[PBEsol on HSE06 geometries] alpha-quartz silica, magnesium–sulfur defect pair (Mg_Si–S_O), charge -1, spin 1/2, about C1 symmetry, nucleus: Mg with 3 O at 1.83 to 1.89 Å and 1 S at 2.53 Å, part of the defect, 2.53 Å from the atom with the most spin (remark: the isotropic part lacks core polarization): A_iso(²⁵Mg) = 1.40 MHz, ²⁵Mg axial hyperfine parameter b (A∥ = a + 2b) = -0.11 MHz